| crystal | system | functional | remark | result |
|---|---|---|---|---|
| an O vacancy near the interface of SiO2 on the polar faces of 4H-SiC | 5.2 Å into the amorphous SiO2 from interface 1, the Si face, (0001), of 4H-SiC against SiO2, total charge 0, reaction: Si-Si + H2 → Si-H + H-Si | RPBE + transition-state theory with a kT/h prefactor | one path at one site in one model; not checked against measurements | log10 of the zero-point-corrected forward rate per second (at 125 °C) -15.9; log10 of the zero-point-corrected forward rate per second (at 400 °C) -3.9; log10 of the zero-point-corrected reverse rate per second (at 125 °C) -22.7; log10 of the zero-point-corrected reverse rate per second (at 400 °C) -7.9 |
| a Si dangling bond (backed by two Si and one O) near the interface of Al-doped HfO2/SiO2 on Si(001) | 0.5 Å into the Si from interface 1, the upper (001) face of Si against SiO2, total charge 0, reaction: Si• + H2 → Si-H + H | HISS + transition-state theory with a kT/h prefactor | one path at one site in one model; the same calculation in HSE06 missed its lab check | log10 of the zero-point-corrected forward rate per second (at 125 °C) 3.2; log10 of the zero-point-corrected forward rate per second (at 400 °C) 7.4 |
| O vacancy near the interface between monoclinic HfO2(001) and amorphous SiO2, HfO2 on top | 2.5 Å into the monoclinic HfO2 from interface 1, total charge +2, reaction: H in the O vacancy + H on a nearby anion → the vacancy + H2 | HISS + transition-state theory with a kT/h prefactor | one path at one site in one model; not checked against measurements | log10 of the zero-point-corrected forward rate per second (at 125 °C) -1.7; log10 of the zero-point-corrected forward rate per second (at 400 °C) 4.5; log10 of the zero-point-corrected reverse rate per second (at 125 °C) 4.5; log10 of the zero-point-corrected reverse rate per second (at 400 °C) 8.1 |
| Si-centred dangling bond with O₂Si back-bonds near the interface of SiO2 grown on Si(110) | 1.4 Å into the amorphous SiO2 from interface 1, total charge 0, reaction: Si-H + H′2 → Si-H′ + HH′ | HSE06 + transition-state theory with a kT/h prefactor | one path at one site in one model; this method missed its lab check | log10 of the zero-point-corrected forward rate per second (at 125 °C) -11.7; log10 of the zero-point-corrected forward rate per second (at 400 °C) -1.4; log10 of the zero-point-corrected reverse rate per second (at 125 °C) -17.9; log10 of the zero-point-corrected reverse rate per second (at 400 °C) -5.1 |
| a regular Si-O bond near the interface of HfO2/SiO2 on Si0.75Ge0.25(001) strained to Si | 0.5 Å into the amorphous SiO2 from interface 1, the upper (001) face of Si0.75Ge0.25 against SiO2, total charge 0, reaction: Si-O + H2O → Si-OH + H-O | HSE06 + transition-state theory with a kT/h prefactor | one path at one site in one model; may include a change elsewhere in the stack; not checked against measurements | log10 of the zero-point-corrected forward rate per second (at 125 °C) -19.7; log10 of the zero-point-corrected forward rate per second (at 400 °C) -6.1 |
| an O vacancy near the interface of amorphous SiO2 on amorphous InGaZnO4 (model 2) | 0.5 Å into the amorphous SiO2 from interface 2, total charge +1, reaction: H in the O vacancy → the vacancy + H on a nearby anion | HISS + transition-state theory with a kT/h prefactor | one path at one site in one model; not checked against measurements | log10 of the zero-point-corrected forward rate per second (at 125 °C) -25.1; log10 of the zero-point-corrected forward rate per second (at 400 °C) -9.3 |
| SiO2 on Si0.75Ge0.25(110) coherently strained to Si | Si dangling bond (backed by three Si, a centre of the Pb family) near the interface, 0.9 Å into the Si0.75Ge0.25 from interface 1, total charge 0, reaction: Si• + HF → Si-F + H | r2SCAN + transition-state theory with a kT/h prefactor | one path at one site in one model; the released atom ends up bonded, not free; not checked against measurements | log10 of the zero-point-corrected forward rate per second (at 125 °C) 2.9; log10 of the zero-point-corrected forward rate per second (at 400 °C) 7.2; log10 of the zero-point-corrected reverse rate per second (at 125 °C) -1.1; log10 of the zero-point-corrected reverse rate per second (at 400 °C) 4.8 |
| O vacancy in the vicinity of the a-InGaZnO4/a-HfO2 interface | 2.6 Å into the amorphous InGaZnO4 from interface 2, total charge +1, reaction: H in the O vacancy → the vacancy + H on a nearby anion | HSE06 + transition-state theory with a kT/h prefactor | one path at one site in one model; not checked against measurements | log10 of the zero-point-corrected forward rate per second (at 125 °C) -7.2; log10 of the zero-point-corrected forward rate per second (at 400 °C) 1.3; log10 of the zero-point-corrected reverse rate per second (at 125 °C) -4.0; log10 of the zero-point-corrected reverse rate per second (at 400 °C) 3.1 |